Computed values

With r2SCAN+rVV10//rev-vdW-DF2, we obtain for MoOCl3 on C2H5-precovered Mo(110) (3.6 C2H5/nm²) (1.12 nm² of surface per periodic cell) (remark: the same calculation in rev-vdW-DF2 missed its lab check on clean surfaces; it may split as it lands) an adsorption energy E_ads (negative = bound) of -4.79 eV.

Calculations on Hf(NEtMe)4 adsorbed on bare hexagonal La2O3(0001) (molecular adsorption, coverage 0.83 nm⁻²) with rev-vdW-DF2//r2SCAN+rVV10 (remark: not checked against measurements) yield an adsorption energy (negative if bound) of -2.15 eV.

With RPBE//rev-vdW-DF2, we obtain for CH3CH2OH adsorbed on Ir(111) precovered with 1.9 (MeCp) per nm² (1.61 nm² cell) (remark: the same calculation in rev-vdW-DF2 missed its lab check on clean surfaces) an adsorption energy E_ads (negative = bound) of 0.34 eV.

Calculations on the SiH3CH3 adsorbate on the Si termination of NiSi2(111) with an existing CH3 adlayer (5.2 CH3 nm⁻²) (1.15 nm² of surface per periodic cell) with r2SCAN+rVV10//rev-vdW-DF2 (remark: the same calculation in rev-vdW-DF2 missed its lab check on clean surfaces) yield an adsorption energy E_ads (negative = bound) of -0.30 eV and an adsorption energy difference from the bare surface (positive if weaker) of -0.02 eV.

Calculations on EtSH adsorbed on α-quartz SiO2(0001) with 9.7 F per nm² (molecular adsorption, coverage 0.70 nm⁻²) with HSE06-D3//r2SCAN+rVV10 (remark: not checked against measurements) yield an adsorption energy (negative if bound) of -0.30 eV.

With optB88-vdW//rev-vdW-DF2, we obtain for Rh(C2H4)2(acac) adsorbed on the (111) facet of rhodium precovered with 7.6 O per square nanometre (1.57 nm² cell, acac: acetylacetonate) (remark: the same calculation in rev-vdW-DF2 missed its lab check on clean surfaces; the layer has a lower arrangement that the search missed) an adsorption energy E_ads (negative = bound) of -1.90 eV.

Calculations on (CH3)2NNH2 on MeCp-covered Ru(0001) (MeCp coverage 1.9 nm⁻²) (1.59 nm² of surface per periodic cell) with RPBE//rev-vdW-DF2 (remark: the same calculation in rev-vdW-DF2 missed its lab check on clean surfaces) yield an adsorption energy E_ads (negative = bound) of 0.19 eV.

With r2SCAN+rVV10, we obtain for GaMe3 adsorbed on graphite(0001) (molecular adsorption, coverage 0.77 nm⁻²) (remark: not checked against measurements) an adsorption energy (negative if bound) of -0.56 eV.

Calculations on Al(CH2CHCH2)Cl2 adsorbed on Al-terminated NiAl(100) with RPBE//rev-vdW-DF2 (remark: the same calculation in rev-vdW-DF2 missed its lab check) yield an adsorption energy E_ads (negative = bound) of -1.94 eV and a formation energy taking Al(s), CH4(g), HCl(g) and H2(g) as the reference states of -0.29 eV.

With ωB97M-V//r2SCAN+rVV10, we obtain for F2 on the clean bixbyite In2O3(111) surface (molecular adsorption, coverage 0.56 nm⁻²) (remark: not checked against measurements; at best metastable, as a reacted form is lower in r2SCAN+rVV10) an adsorption energy (negative if bound) of 0.22 eV.

With r2SCAN+rVV10, we obtain for iPrOH adsorbed on Ge(100)-(2×1), with one OH and one H on each dimer, and every OH on the same side of the row (molecular adsorption, coverage 0.78 nm⁻²) (remark: not checked against measurements) an adsorption energy (negative if bound) of -0.86 eV.

Calculations on MoO2Br2(ads) on Si-terminated t-MoSi2(112) (Mo precoverage = 19.4 nm⁻²) (1.24 nm² of surface per periodic cell) with rev-vdW-DF2 (remark: this method missed its lab check on clean surfaces; the surface itself rearranges; an adsorbed state may be short-lived; it may split as it lands) yield an adsorption energy E_ads (negative = bound) of -7.64 eV.

With RPBE-D3//r2SCAN+rVV10, we obtain for HBr adsorbate on As–S-paired GaAs(100)-(2×2) (molecular adsorption, coverage 0.78 nm⁻²) (remark: not checked against measurements) an adsorption energy (negative if bound) of -0.38 eV.

Calculations on an additional CH3 adsorbed on Co/Si-terminated CoSi(100) precovered with 6.8 CH3 per square nanometre (1.17 nm² of surface per periodic cell) with rev-vdW-DF2 (remark: this method missed its lab check on clean surfaces; the layer rearranges into a higher form than its reference, and a lower one may exist) yield an adsorption energy E_ads (negative = bound) of -1.53 eV and an adsorption energy difference from the bare surface (positive if weaker) of 0.77 eV.

With HSE06-D3//r2SCAN+rVV10, we obtain for BF3/Si0.5Ge0.5(100) with OH bonded to the dimer Si and H bonded to the dimer Ge, alternating from side to side along the row (molecular adsorption, coverage 0.82 nm⁻²) (remark: not checked against measurements; one random arrangement of the alloy) an adsorption energy (negative if bound) of -0.78 eV.

Calculations on Ni(tmeda)Cl2 adsorbed on Ni/Si-terminated NiSi(111) precovered with 3.9 I per nm² (1.54 nm² cell, tmeda: tetramethylethylenediamine) with rev-vdW-DF2 (remark: this method missed its lab check on clean surfaces) yield an adsorption energy E_ads (negative = bound) of -1.57 eV.

Calculations on CH3 adsorbed on Al-terminated Al3Ta(110) precovered with 8.6 Cl per nm² (1.4 nm² of surface per periodic cell) with r2SCAN+rVV10//rev-vdW-DF2 (remark: the same calculation in rev-vdW-DF2 missed its lab check on clean surfaces; the surface itself rearranges; the layer rearranges into a lower form than its reference; may include a further rebuilding of the surface) yield an adsorption energy E_ads (negative = bound) of -1.08 eV and an adsorption energy difference from the bare surface (positive if weaker) of 0.85 eV.

Calculations on SiBr3CH3 adsorbate on Mo5Si3(110), Si-terminated with optB88-vdW//rev-vdW-DF2 (remark: the same calculation in rev-vdW-DF2 missed its lab check; an adsorbed state has a lower form, perhaps behind a barrier) yield an adsorption energy E_ads (negative = bound) of -0.61 eV and a formation energy (gas-phase reference states: CH4, SiH4, HBr, H2) of -2.93 eV.

With optB88-vdW//rev-vdW-DF2, we obtain for MoF6 adsorbed on Si-terminated Mo3Si(110) precovered with 5.2 I per nm² (1.35 nm² of surface per periodic cell) (remark: the same calculation in rev-vdW-DF2 missed its lab check on clean surfaces) an adsorption energy E_ads (negative = bound) of -1.88 eV and an adsorption energy difference from the bare surface (positive if weaker) of 0.34 eV.

With optB88-vdW//rev-vdW-DF2, we obtain for Al(CH3CH(CH2)CH3)3 adsorbed on Al-terminated θ-CuAl2(001) precovered with 1.1 iPr-amd per nm² (1.83 nm² cell, iPr-amd: N,N'-diisopropylacetamidinate) (remark: the same calculation in rev-vdW-DF2 missed its lab check on clean surfaces; an adsorbed state may be short-lived) an adsorption energy E_ads (negative = bound) of -1.21 eV.

Calculations on NbCl5 adsorbed on TiN(111), with a full layer of NH in the places of the next N (coverage 1.08 per nm², intact) with r2SCAN+rVV10 (remark: not checked against measurements; an idealized termination) yield an adsorption energy (negative if bound) of -1.73 eV.

With rev-vdW-DF2, we obtain for CH3Cl adsorbed on Hf/N-terminated HfN(100) (remark: this method missed its lab check) an adsorption energy E_ads (negative = bound) of -0.57 eV and a formation energy w.r.t. CH4(g) + HCl(g) + H2(g) of 0.27 eV.

Calculations on InMe3 adsorbed on AlN(0001), with OH on three in four of the top Al atoms and H2O on the rest (molecular adsorption, coverage 1.00 nm⁻²) with rev-vdW-DF2//r2SCAN+rVV10 (remark: not checked against measurements; the slab has an unscreened polarization field; the surface is metastable, as it has a lower form; a bond of the surface opens) yield an adsorption energy (negative if bound) of -0.78 eV.

With RPBE-D3//r2SCAN+rVV10, we obtain for iPrOH adsorbed on chlorinated rutile TiO2(110), with 2.6 terminal Cl and 2.6 bridging Cl per nm² (coverage 0.87 per nm², intact) (remark: not checked against measurements; depends on the slab's thickness) an adsorption energy (negative if bound) of -1.28 eV.

Calculations on Sc(Me-amd)Cp2 adsorbed on Al/Sc-terminated Al3Sc(111) precovered with 3.4 C2H5 per nm² (2.03 nm² cell, Me-amd: N,N'-dimethylacetamidinate) with r2SCAN+rVV10//rev-vdW-DF2 (remark: the same calculation in rev-vdW-DF2 missed its lab check on clean surfaces) yield an adsorption energy E_ads (negative = bound) of -0.84 eV.

Calculations on the Si3H8 adsorbate on the Si termination of CoSi2(111) with an existing PF3 adlayer (1.8 PF3 nm⁻²) (1.12 nm² of surface per periodic cell) with optB88-vdW//rev-vdW-DF2 (remark: the same calculation in rev-vdW-DF2 missed its lab check on clean surfaces) yield an adsorption energy E_ads (negative = bound) of -0.76 eV and an adsorption energy difference from the bare surface (positive if weaker) of -0.13 eV.

Calculations on SiMe2(NMe2)2 adsorbed on amorphous HfO2 with 6.7 F per nm² (molecular adsorption, coverage 0.84 nm⁻²) with RPBE-D3//r2SCAN+rVV10 (remark: not checked against measurements; one small patch, and a learned potential made the glass; the surface is metastable, as it has a lower form) yield an adsorption energy (negative if bound) of -1.63 eV.

Calculations on acetylacetone (enol) adsorbed on β-Si3N4(10-10) with 4.5 NH2 and 4.5 NH per nm² (molecular adsorption, coverage 0.76 nm⁻²) with rev-vdW-DF2//r2SCAN+rVV10 (remark: not checked against measurements; at best metastable, as a reacted form is lower in r2SCAN+rVV10) yield an adsorption energy (negative if bound) of -0.78 eV.

Calculations on Al/Ru-terminated RuAl(110) with adsorbed O2 with RPBE//rev-vdW-DF2 (remark: the same calculation in rev-vdW-DF2 missed its lab check; some starts fell apart, so it may be short-lived) yield an adsorption energy E_ads (negative = bound) of -1.57 eV and a formation energy w.r.t. H2O(g) + H2(g) of 3.15 eV.

Calculations on atomic Cl adsorbed on Ni-terminated δ-Ni2Si(100) (axes b < a < c) precovered with 2.9 PF3 per nm² (1.05 nm² cell) with RPBE//rev-vdW-DF2 (remark: the same calculation in rev-vdW-DF2 missed its lab check on clean surfaces) yield an adsorption energy E_ads (negative = bound) of -2.91 eV and an adsorption energy difference from the bare surface (positive if weaker) of 0.17 eV.

With RPBE//rev-vdW-DF2, we obtain for Ti(CH3)Cl3 on Si-terminated C54 TiSi2(111) with 17.6 preadsorbed H atoms per nm² (1.36 nm² of surface per periodic cell) (remark: the same calculation in rev-vdW-DF2 missed its lab check on clean surfaces; the surface itself rearranges; the layer rearranges into a higher form than its reference, and a lower one may exist; it may split as it lands; the layer has a lower arrangement that the search missed; the search may have missed a lower arrangement of the layer; may include a further rebuilding of the surface) an adsorption energy E_ads (negative = bound) of 1.29 eV.

With r2SCAN+rVV10//rev-vdW-DF2, we obtain for SiH4 adsorbed on Si-terminated MnP-type RhSi(011) (axes b < a < c) precovered with 15.2 Si per nm² (1.58 nm² of surface per periodic cell) (remark: the same calculation in rev-vdW-DF2 missed its lab check on clean surfaces) an adsorption energy E_ads (negative = bound) of -0.28 eV.